DFT results

Task: estimate the transition-state theory on optB88-vdW//r2SCAN+rVV10 (no better than guessing on published processes) result for the initial uptake of MoO2Cl2 after the inhibitor (dimethylamino)trimethylsilane (100 Pa; a full layer wherever it stays) on bare molybdenum(110) versus amorphous SiO2, OH coverage 4.1 nm⁻² (precursor at 10 Pa) (remark: r2SCAN+rVV10 missed its lab check on sticking probabilities; first steps on ideal surfaces, not a film's selectivity; one patch of a glass that a learned potential made; the slab has a lower form; this approach missed its lab check on selectivity; uptake on Mo(110) may be too high).
Answer: decadic logarithm of the uptake rate ratio r(Mo(110))/r(SiO2) at 250 °C 12.0